Simulation summary

formula; symmetry; case; functional; remark; largest shift of a host atom [Å]
ordered Cd0.5Zn0.5S0.75Se0.25; P3m1, no. 156; neutral Xe at an interstitial site, 32-atom supercell; r²SCAN; -; 1.601
MnO2S2Sr2Zn; Cm, no. 8; neutral vacancy on the Mn sublattice, 32-atom supercell; r²SCAN; -; 0.366
Ga3AlNAs3; Pmm2; neutral O interstitial, 32-atom cell; r²SCAN; -; 0.707
GeSi5Sn6; Pm, no. 6; neutral F at an interstitial site, 24-atom supercell; r²SCAN; -; 0.211
Ge2SnYb2; P4/mbm, no. 127; neutral vacancy on the Ge sublattice, 30-atom supercell; r²SCAN; -; 0.097
Co9B2Ge4; I-42m; neutral B interstitial, 30-atom cell; r²SCAN; -; 1.096
W2VReS8; Pmm2; neutral S interstitial, 24-atom cell; r2SCAN+D3(BJ); doubtful: the cells may differ in a second way, such as a distortion that only some of them made, so their differences needn't come from the stated change; 1.015
Al4La; I4/mmm, no. 139; neutral B at an interstitial site, 25-atom supercell; r²SCAN; -; 0.342
NbSnS2Se2; P-3m1; neutral S interstitial, 24-atom cell; r2SCAN+D3(BJ); -; 1.446
BiCoCuSn; P3m1, no. 156; neutral native Bi interstitial, 36-atom supercell; r²SCAN; -; 2.562
Al3MoTi4; P4/mmm, no. 123; neutral vacancy on the Ti sublattice, 32-atom supercell; r²SCAN; -; 0.167
AgF6Ti; P-1, no. 2; neutral Cu at an interstitial site, 32-atom supercell; r²SCAN; -; 0.471